With HSE06, we obtain for a S_Si center in Si-I (charge +1, spin 1/2, about Td symmetry, nucleus: S with 4 Si at 2.44 Å, part of the defect, 2.44 Å from the atom with the most spin) (remark: the isotropic part lacks core polarization) a principal ³³S hyperfine value (smallest in size) of 328 MHz, a principal ³³S hyperfine value (middle in size) of 328 MHz and a principal ³³S hyperfine value (largest in size) of 328 MHz.